Computed values

When the junction between LaAlₓSc₁₋ₓO₃ (x = 0.25) and KₓAg₁₋ₓNbO₃ (x = 0.5), coherently strained to (001)-oriented LaAl₀.₂₅Sc₀.₇₅O₃ is calculated with a dielectric-dependent hybrid + SOC (remark: this method failed a lab check: barrier for electrons), the electron barrier from the first layer into the second is -3.174 eV. We ran HSE06 + SOC on the junction between In₀.₃₁₂₅Al₀.₆₈₇₅As₀.₂₅Sb₀.₇₅ and GaSb, coherently strained to (001)-oriented GaSb and found that its electron barrier from the first layer into the second is -0.339 eV, its hole barrier from the first layer into the second is -0.364 eV, its computed first layer's gap is 1.292 eV and its computed second layer's gap is 0.589 eV.